Simulation summary

CaCo3O(PO4)3 [P21/m] by r2SCAN+U => maximum magnetic moment on an individual atom 3.02 μB, magnetisation μ_0M 0.00 T
MnVO4 [Imma] by r2SCAN+U => maximum magnetic moment on an individual atom 3.28 μB, magnetisation μ_0M 0.00 T, energy of the lowest non-ferromagnetic order relative to the ferromagnetic state -36 meV per magnetic atom
diyttrium carbide electride [R-3m] by r2SCAN+D4 => maximum magnetic moment on an individual atom 0.02 μB, magnetisation μ_0M 0.05 T, absolute value of the spin polarization at E_F 5 %
Ni2NbBO6 [Pnma] by r2SCAN+U => maximum magnetic moment on an individual atom 1.69 μB, magnetisation μ_0M 0.00 T, energy of the lowest non-ferromagnetic order relative to the ferromagnetic state -2 meV per magnetic atom